At the r²SCAN level, tetragonal MgRh$_2$B$_2$ (#139) (in the MgCo$_2$B$_2$ lattice) shows a density of states within about 0.2 eV of the Fermi level of 0.196 states/eV per atom, a Drude plasma energy (mean over directions) of 4.640 eV, a Drude plasma energy (in the basal plane) of 5.111 eV, a Drude plasma energy (along c) of 3.515 eV and a resistivity times mean free path, ρλ (along c) of 27.41 10⁻¹⁶ Ω m². At the PBEsol level, tetragonal LaIrGeN (#129) shows a density of states within about 0.2 eV of the Fermi level of 0.357 states/eV per atom, a shear modulus (Hill average) of 71.95 GPa, a Young's modulus (Hill average) of 187.3 GPa, an elastic constant C11 of 220.4 GPa, an elastic constant C12 of 110.4 GPa and an elastic constant C13 of 115.6 GPa.